First-principles data

Within ωB97M-V/SMD//B3LYP-D4 with 12 explicit outer waters, [Zr(C2F3O2)(OH)3(H2O)2] in water (octahedral, singlet, ligand bound by 1 carboxyl O; ligand, in any protonation state: trifluoroacetate) is found to have a combined IAO charge of all outer-sphere H2O molecules of 0.09 e. aqueous [Ga(C3H4N2)(H2O)5]³⁺ (octahedral, singlet, ligand bound by 1 ring N, protonated at ring N; ligand, in any protonation state: imidazole) was studied in ωB97M-V/SMD//B3LYP-D4 with 12 explicit outer waters, where its combined IAO charge of all outer-sphere H2O molecules equals 0.92 e. Within ωB97M-V/SMD//B3LYP-D4 with 12 explicit outer waters, aqueous [CrO2Cl2(OH)]⁻ (trigonal bipyramidal, singlet) (remark: a species often fell apart among outer waters) is found to have a combined IAO charge of all outer-sphere H2O molecules of -0.07 e. [Co(HPO4)(H2O)5]⁺ in aqueous solution (octahedral, singlet, ligand bound by 1 phosphoryl O, protonated at phosphoryl O; ligand, in any protonation state: phosphate) was studied in ωB97M-V/SMD//B3LYP-D4 with 12 explicit outer waters, where its combined IAO charge of all outer-sphere H2O molecules equals 0.55 e. aqueous [Zr(H3SiO4)(OH)3(H2O)2] (octahedral, singlet, ligand bound by 1 O, protonated at O ×3; ligand, in any protonation state: silicate) was studied in ωB97M-V/SMD//B3LYP-D4 with 12 explicit outer waters, where its combined IAO charge of all outer-sphere H2O molecules equals 0.17 e. [Ga(C2H3O2)2(H2O)4]⁺ in aqueous solution (octahedral, singlet, ligand bound by 2 carboxyl O; ligand, in any protonation state: acetate) was studied in ωB97M-V/SMD//B3LYP-D4 with 12 explicit outer waters, where its combined IAO charge of all outer-sphere H2O molecules equals 0.46 e. Within ωB97M-V/SMD//B3LYP-D4 with 12 explicit outer waters, [Cu(C4H4O5)(H2O)5] in water (octahedral, doublet, ligand bound by 1 carboxyl O, protonated at alcohol O; ligand, in any protonation state: L-malate) is found to have a combined IAO charge of all outer-sphere H2O molecules of 0.00 e. Within ωB97M-V/SMD//B3LYP-D4 with 12 explicit outer waters, [Co(C2H4NO2)(H2O)4]⁺ in aqueous solution (octahedral, quartet, ligand bound by 1 amine N and 1 carboxyl O; ligand, in any protonation state: glycinate) is found to have a combined IAO charge of all outer-sphere H2O molecules of 0.24 e. Within ωB97M-V/SMD//B3LYP-D4 with 12 explicit outer waters, aqueous-phase [In(CN)(H2O)6]2+ (pentagonal bipyramidal, singlet, ligand bound by 1 C; ligand, in any protonation state: cyanide) is found to have a combined IAO charge of all outer-sphere H2O molecules of 0.71 e. Within ωB97M-V/SMD//B3LYP-D4 with 12 explicit outer waters, the aqueous [TiF5(OH)]²⁻ ion (S = 0 state in an octahedral environment) is found to have a combined IAO charge of all outer-sphere H2O molecules of -0.36 e. Within ωB97M-V/SMD//B3LYP-D4 with 12 explicit outer waters, aqueous [VO(O2)2(H2O)]⁻ (roughly pentagonal pyramidal, singlet, ligand bound by 4 O; ligand, in any protonation state: peroxide) is found to have a combined IAO charge of all outer-sphere H2O molecules of -0.15 e. the aqueous species GeF4(OH)(H2O)⁻ (S = 0 state in an octahedral environment) was studied in ωB97M-V/SMD//B3LYP-D4 with 12 explicit outer waters, where its combined IAO charge of all outer-sphere H2O molecules equals -0.08 e. [NiF(H2O)5]⁺ in aqueous solution (S = 1 state in an octahedral environment) was studied in ωB97M-V/SMD//B3LYP-D4 with 12 explicit outer waters, where its combined IAO charge of all outer-sphere H2O molecules equals 0.37 e. aqueous [Cu(C3H2O4)2(H2O)]³⁻ (T-shaped, singlet, ligand bound by 2 carboxyl O; ligand, in any protonation state: malonate) was studied in ωB97M-V/SMD//B3LYP-D4 with 12 explicit outer waters, where its combined IAO charge of all outer-sphere H2O molecules equals -0.84 e. Within ωB97M-V/SMD//B3LYP-D4 with 12 explicit outer waters, the aqueous [ZrF7]³⁻ ion (capped octahedral, singlet) is found to have a combined IAO charge of all outer-sphere H2O molecules of -0.68 e. aqueous [Sb(HO2)2(OH)4]⁻ (octahedral, singlet, ligand bound by 2 O, protonated at O ×2; ligand, in any protonation state: peroxide) was studied in ωB97M-V/SMD//B3LYP-D4 with 12 explicit outer waters, where its combined IAO charge of all outer-sphere H2O molecules equals -0.29 e.